DFT results

Within r2SCAN+rVV10, a surface Si atom (bonded to H and 2 Si, and to O of the adsorbate; level with the adsorbate-free surface's top heavy atom) beside reacted MoO2Cl2 (split into Cl2HMoO (with H from the slab, on Si) and O (on Si)) on H/Si(100)-(2×1) (1 ML, one H per dimer atom) (adsorbed at an areal density of 0.85/nm²) (remark: other products may be lower) is found to have a d_Si-H of 1.49 Å, a shortest Si–Si bond length of 2.34 Å, a largest bonded Si–Si distance of 2.35 Å and a Si–O bond length to the adsorbate of 1.65 Å.